First-principles data

DFT (r2SCAN) run on W on Cu's site in amorphous Cu50Ta50, mean over sites (remark: this method missed its lab check; a learned potential made the glass; only 1 site gave a value; sites were chosen for an easy hop of the host's atom) finished: relative activation energy for vacancy hopping vs Cu (barrier difference less binding) = 0.20 eV
B2GP-PLYP-D3(BJ)//ωB97X-D3(BJ) run on gaseous Nb(OH)2⁺, triplet, cation of: dihydroxoniobium (remark: the singlet is spin-contaminated, so the true gap is probably about twice this) finished: ΔE(triplet → singlet) excluding zero-point energy = 0.24 eV
HSE06+rVV10 on r2SCAN+rVV10 geometries run on one Pd atom on free-standing graphene with a divacancy whose 4 rim atoms are replaced by N and O in turn (remark: the same calculation in r2SCAN+rVV10 missed its lab check) finished: E_sheet + E_free atom − E_sheet+atom at the most stable site = 1.54 eV, energy of the lowest-energy site referenced to the adatom on the pristine sheet = -0.36 eV
DD-r2SCAN run on monoclinic ZrO2, substitutional S on the O site (S_O), O site, CN = 3 (Zr), d_avg = 2.09 Å, M = 0 μB (q = +4), 1 μB (q = +3) (remark: it has rearranged away from the named sites; one charge is never the lowest (negative U); a lower electronic state was found; such values missed their lab check) finished: reorganization energy in charge state +4, from the optimized geometry of charge state +3 = 2.81 eV, reorganization energy in charge state +3, from the optimized geometry of charge state +4 = 1.79 eV
r2SCAN + Landauer transport run on substitutional S (Si site) at the (011) twin boundary of NiSi in the MnP structure, segregant areal density 3.01 nm^-2 (remark: this method missed its lab check on pure metals' clean boundaries; may not be converged) finished: increase in resistance-area product over the clean boundary = 0.24 fΩ m², specific resistance (resistance × area) = 2.07 fΩ m², mean reflection coefficient for electrons = 53.9 %, G/A (Landauer) = 0.2597 ×10¹⁵ S/m²
DFT (r2SCAN) run on near-interface H_i at the GaN(0001)/Al2O3 interface, 3.7 Å into the amorphous Al2O3 from interface 1, the Ga face, (0001), of GaN against Al2O3, bonded to 1 O at charge +1, bonded to 2 Al at charge -1, Fermi level at the VBM of GaN, against H2 molecules (remark: one site in one model; not checked against measurements) finished: formation energy for a defect charge of 0 = 2.29 eV, formation energy for a defect charge of -1 = 2.83 eV
harmonic transition-state theory on optB88-vdW//rev-vdW-DF2 run on the reaction AlCl3F* → AlCl2F* + Cl* on Al-terminated γ-TiAl(110) (remark: the same calculation in rev-vdW-DF2 missed its lab check on barriers) finished: 200 °C forward rate constant, log10(k/s⁻¹) = 12.4, 300 °C forward rate constant, log10(k/s⁻¹) = 12.4, 400 °C forward rate constant, log10(k/s⁻¹) = 12.4, log10 of the reverse rate constant in s⁻¹ at 300 °C, per site at unit coverages = 10.1
detailed balance with unit sticking on rev-vdW-DF2 run on AlHCl2 adsorbed on the Al-terminated θ-CuAl2(001) surface (remark: this method missed its lab check on binding energies) finished: log10 of the thermal desorption rate constant k_des in s⁻¹ at 200 °C = -0.7, log10 of the thermal desorption rate constant k_des in s⁻¹ at 300 °C = 2.3, log10 of the thermal desorption rate constant k_des in s⁻¹ at 400 °C = 4.4
CCSD(T)//ωB97X-D3(BJ) run on gas-phase electron-impact dissociative ionization ClO2 + e⁻ → O⁺ + ClO + 2e⁻ (remark: not checked against measurements) finished: 0 K thermochemical threshold energy = 15.92 eV
LAK on r2SCAN geometries run on amorphous-phase InGaZnO4, In atom (with a share of the trapped electrons; neighbours O at 2.20, 2.26, 2.30 and 2.33 Å; nearest metal Zn at 2.67 Å; 1.78 Å from the defect) at an O vacancy holding one H (charge -1; as H on metal; the missing O was bonded to 1 In, 1 Ga and 1 Zn; nearest metals In at 1.8 Å, Zn at 1.9 Å, Ga at 2.1 Å, In at 2.7 Å and In at 3.5 Å) (remark: such values missed their lab check, which had only other elements; a learned potential made the glass; it may ionize in a larger cell; metals trap two of the electrons, and in HSE06 such forms are almost never as stable as charge +1) finished: ¹¹⁵In NQCC (C_Q) = -303 MHz, quadrupole asymmetry parameter η = 0.29
RPBE//rev-vdW-DF2 run on atomic H adsorbed on Ru(0001) precovered with 1.3 PhEt per nm², 1.59 nm² cell, PhEt: ethylbenzene (remark: the same calculation in rev-vdW-DF2 missed its lab check on clean surfaces) finished: ΔEf (vs. H2(g)) = -0.44 eV
DFT (PBEsol) run on 6.25 cat.% Al + 6.25 cat.% Sc co-doped tetragonal Hf0.5Zr0.5O2 (P42/nmc) with compensating O vacancies on 3.12% of O sites, cell and ions relaxed to zero stress, single Hf14Zr14Al2Sc2O62 SQS cell (remark: the same calculation in r2SCAN+rVV10 missed its lab check; a more distorted form of the stress-free polar phase is lower; the tetragonal cell is distorted, and is tetragonal only on average) finished: ΔE vs. Pca2_1 = -25.7 meV per formula unit
RPBE on rescaled rev-vdW-DF2 geometries run on S substituting for one Ta atom at a depth of 1.3 Å in Al-terminated Al3Ta(110), optimized geometry has S off its nominal site (remark: the same calculation in rev-vdW-DF2 missed its lab check on pure metals; metastable, as the impurity lies over 1 eV lower away from the site) finished: E_sub (S from H2S(g) − H2(g), Ta to Ta(s)) = 2.08 eV, seg. energy (ref. like site at depth 4.0 Å, negative favors this site) = 0.25 eV
DFT (r2SCAN) run on wurtzite BeO in P63mc, Co on Be's site finished: local magnetic moment on the Co atom in charge state 0, within its PAW sphere = 2.57 μ_B, local magnetic moment on the Co atom in charge state -1, within its PAW sphere = 1.84 μ_B, local magnetic moment on the Co atom in charge state -2, within its PAW sphere = 1.22 μ_B
ωB97M-V//ωB97X-D3(BJ) run on gas-phase dissociation InCl2(NEtMe)⁻ → InCl(NEtMe)⁻ + Cl (remark: not checked against measurements) finished: D(0 K) = 3.03 eV
TASK run on Si dangling bond (backed by three O) near the interface of SiO2 on Si(001) under 1.5% biaxial tension, at a depth of 3.6 Å in amorphous SiO2 from interface 2 (remark: one site in one model; the same calculation in HSE06 missed its lab check) finished: U_eff = E(q+1) + E(q−1) − 2E(q) at q = 0 = 2.05 eV
DFT (LDA) run on periodic (110) heterostructure of rutile-structured TiO2 and SnO2, P-1 phase, 2/2 cation-layer periodicity, no external stress, ideal rutile frame with a ≤ b (remark: the same calculation in PBEsol on the r2SCAN+rVV10 structure missed its lab check) finished: optical dielectric constant along the a axis = 5.22, high-frequency dielectric constant along b = 5.15, electronic (ion-clamped) permittivity along c = 6.22
DFT (r2SCAN) run on F_i in a-In-Ga-O (In:Ga = 1:1), electron chemical potential at the CBM, ½F2 as the reservoir (remark: a learned potential made the glass; not checked against measurements) finished: formation energy standard deviation among defect sites, charge -1 = 0.15 eV
DD-PBE0 on HSE06 geometries run on β-Si3N4, substitutional As on the N site (As_N), charge -1, spin 1/2, on the N site with 3 Si at a mean 1.74 Å, about C1 symmetry, nucleus: Si with 4 N at 1.73 to 1.76 Å, 3.17 Å from the atom with the most spin (remark: this charge is never the stable one; the isotropic part lacks core polarization) finished: isotropic part of the ²⁹Si hyperfine tensor = -81.2 MHz, axial component b of the ²⁹Si hyperfine tensor (A∥ = a + 2b) = -3.65 MHz
hybrid DFT (HSE06) run on interstitial oxygen in amorphous indium gallium zinc oxide (In:Ga:Zn = 3:1:1), at a site where it rests at charge 0 as a peroxide ion, with O bonded to In at 2.16 Å, In at 2.26 Å, In at 2.42 Å, and O bonded to In at 2.23 Å, In at 2.30 Å, In at 2.35 Å (remark: a learned potential made the glass; not checked against measurements, and a related check on crystals missed; a single hole may be bound too weakly; one site in one model) finished: effective correlation energy U = -0.79 eV
DFT (r2SCAN) run on amorphous In-Ga-Zn oxide (In:Ga:Zn = 3:2:1), In atom (with a share of the trapped electrons; neighbours O at 2.04, 2.18, 2.19 and 2.50 Å; nearest metal Ga at 2.94 Å; 4.62 Å from the defect) at an O vacancy holding one H (charge -1; as H on metal; the missing O was bonded to 2 In and 2 Ga; nearest metals In at 2.0 Å, In at 2.3 Å, Ga at 2.3 Å, Ga at 2.3 Å and In at 2.9 Å) (remark: not checked against measurements; a learned potential made the glass; it may ionize in a larger cell; metals trap two of the electrons, and in HSE06 such forms are almost never as stable as charge +1; without the cell's charged background, about 0.2 eV higher per unit of positive charge; with the core hole its sign may differ) finished: In 1s binding energy shift in the initial-state approximation, relative to the In mean in the pristine film = -0.10 eV, In 1s binding energy shift without final-state effects, relative to the same atom in the absence of the defect = -0.24 eV
DD-RSH-CAM run on diamond-cubic Ge in Fd-3m, H on Ge's site (remark: an unsure finite-size correction; spin-orbit coupling matters here, and is left out; may be too deep; a charge may not be stable; this method missed its lab check) finished: charge-state transition level (1−/2−) referenced to the VBM = 0.37 eV, charge-state transition level (1−/2−) under the CBM = 0.34 eV
DLPNO-CCSD(T)/CBS//B3LYP-D4 plus ωB97M-V/SMD solvation run on the aqueous cleavage of the Si-O bond of Si(OH)2-O in the ring Si(OH)2O(SiH2O) (a cluster model of strained SiO2) by acid hydrolysis with H3O⁺, 3 further explicit waters, etchant at 1 mol/L, an alternative to the lowest path found, associative path (remark: this method missed its lab check; probably too high, as the hydronium must stay beside the bond) finished: largest free energy barrier at 25 °C measured from the reactants or any preceding minimum = 62.4 kJ mol⁻¹
r2SCAN+rVV10 run on α-quartz SiO2(0001), 9.7 geminal silanols/nm², after 6.3 OH/nm² were exchanged for F, reaction OH(surface) + 1/2 F2(g) → F(surface) + 1/2 O2(g) + 1/2 H2(g), surface unit cell of 1.44 nm² (remark: not checked against measurements) finished: mean energy of reaction for building up this coverage from zero = -0.53 eV
PBEsol (partly with r2SCAN force constants) + T-matrix and Boltzmann transport run on zincite (ZnO), substitutional C on the O site (C_O), defect conc. 1E20/cm³, zero charge, 2 unpaired e⁻, temp. 300 K, relaxation-time approx. (remark: the same calculation in r2SCAN missed its lab check; leaves out scattering by the defect's spin or reorientation; the change in the bonds probably reaches beyond the atoms calculated; from a small supercell, whose images affect the defect strongly) finished: frequency at which the cumulative κL reaches 50% of its total = 2.0 THz, phonon MFP Λ at κ_cum/κL = 50% = 100 nm
ωB97M-V//ωB97X-D3(BJ) run on gas-phase dissociation AlMe2(NMe3)⁺ → AlMe2⁺ + NMe3 (remark: not checked against measurements) finished: D(0 K) = 2.48 eV
HSE06 on r2SCAN geometries run on non-crystalline Ga-Zn oxide of metal composition Ga:Zn = 1:1, O atom (bonded to 1 Ga and 3 Zn at 1.84 to 2.14 Å), quenched structure 2, no defects (remark: such values missed their lab check; a learned potential made the glass) finished: C_Q (e²qQ/h) of ¹⁷O = 2.57 MHz
DFT (PBEsol) run on wurtzite GaN with Sc on 41.7% of the cation sites, stress-free, one quasi-random Ga28Sc20N48 cell (remark: the same calculation in r2SCAN+rVV10 missed its lab check) finished: ion-clamped dielectric constant perpendicular to c = 6.32, electronic contribution-only relative permittivity ε∞,33, 3 ∥ c = 6.56
PBEsol (partly with r2SCAN force constants) + T-matrix and Boltzmann transport run on cubic diamond (C), substitutional Cr (Cr_C), neutral defect with 2 unpaired electrons, concentration 1 × 10²⁰ cm⁻³ (remark: the same calculation in r2SCAN missed its lab check; leaves out scattering by the defect's spin or reorientation; from a small supercell, whose images affect the defect strongly) finished: suppression of the phonon thermal conductivity at room temperature = 75 %, added lattice thermal resistivity Δ(1/κL) at room temperature = 1.3 m K/kW
DFT (r2SCAN) run on Lu-substituted wurtzite Al0.83Sc0.17N (2.08% cation-site substitution), stress-free, one Al39Sc8LuN48 SQS, homogeneous ferroelectric reversal along the path through the layered-hexagonal nonpolar reference (remark: the same calculation in r2SCAN+rVV10 missed its lab check; real films switch at far lower fields) finished: theoretical intrinsic coercivity from the steepest slope of the polarization-reversal path, forward = 21.8 MV/cm, ideal coercive field from the steepest point of the switching energy profile, backward = 22.1 MV/cm
DFT (PBEsol) run on Si-terminated fluorite CoSi2(111) / 4 atomic planes of hcp Ru(0001) / Si-terminated fluorite CoSi2(111) junction, bottom layer first, near-coincidence cell with 7, 13 and 7 surface unit cells, strain no more than 1.3%, twist angles between neighbouring crystals' close-packed directions θ1 = 5°, θ2 = 5°, parallel lead orientations (no twin) (remark: the same calculation in r2SCAN missed its lab check; an idealized interface) finished: work of adhesion of the interface between Ru and the upper CoSi2 = 4.13 J/m2
r2SCAN-D4//ωB97X-D3(BJ) run on gas-phase dissociative ionization e⁻ + SiMe3(OPh) → SiMe3 + OPh⁺ + 2 e⁻ (remark: not checked against measurements) finished: 0 K thermochemical threshold energy = 12.80 eV